Computed values

Crystal & Case & Method & Remark & XPS chemical shift of Ti 2p3/2 from the substrate component [eV] & Initial-state contribution to the Ti 2p3/2 core-level shift relative to the substrate peak [eV] & Final-state term of ΔE$_B$(Ti 2p3/2) relative to the substrate peak [eV] \\
\hline
O-terminated TiN(111) (1 ML of O on the sites of the next N layer, with H on one third of the O atoms) & Ti atom (bonded to 4 Cl, and to O of the surface) of intact adsorbed TiCl4, coverage 1.08 per nm² & r2SCAN ΔSCF on r2SCAN+rVV10 geometries & its lab check passed, but had no case like this; an idealized termination; less sure for a transition metal in a compound & 1.45 & 1.58 & -0.13 \\